Computed values

Compound  Space group  Functional  Imaginary dielectric function ε_2 (interband only) at 0.5 eV  Imaginary dielectric function ε_2 (interband only) at 0.75 eV  Imaginary dielectric function ε_2 (interband only) at 1 eV  Imaginary dielectric function ε_2 (interband only) at 1.25 eV  Imaginary dielectric function ε_2 (interband only) at 1.5 eV  Imaginary dielectric function ε_2 (interband only) at 2 eV
LaPdAuSn2  I-4m2, no. 119  DFT-r2SCAN  19  22  17  14  16  15